L12 Ga3Sc, (110)-oriented surface by r²SCAN → work function 4.14 eV
GaNb5Sb2 (space group I4/mcm, No. 140), (211)-oriented surface by r²SCAN → work function 3.84 eV